At the DFT-HSE06 level, MoTaO4(110) in I4_1md, No. 109 (9.7-Å-thick slab) shows a calculated smallest direct gap of 0.413 eV.
According to HISS, In2S3(100) in Imm2, No. 44 (11.8-Å-thick slab) has a calculated smallest direct gap of 3.334 eV. Experiment gives bulk In2S3 (β, I41/amd) a smallest direct gap of 2.03 eV (300 K, optical).
According to HSE12, ZnMgSi2O6(001) in C2/c, No. 15 (9.9-Å-thick slab) has a calculated smallest direct gap of 4.884 eV.
At the DFT-HSE06 level, Al2In3PAs4(100) in Imm2, No. 44 (8.3-Å-thick slab) shows a calculated smallest direct gap of 1.894 eV.
At the r²SCAN+D3(BJ) level, HfSn3S5Se3 in Pm shows a calculated smallest direct gap of 1.143 eV.
According to DFT-HSE06, Cd3SSe2 in Cc, No. 9 has a calculated smallest direct gap of 1.638 eV.
At the DFT-HSE06 level, WCaRa2O6(110) in Fm-3m, No. 225 (6.0-Å-thick slab) shows a calculated smallest direct gap of 3.623 eV.
At the DFT-HSE06 level, LaBaNO(100) in Pca2_1, No. 29 (3.7-Å-thick slab) shows a calculated smallest direct gap of 1.298 eV.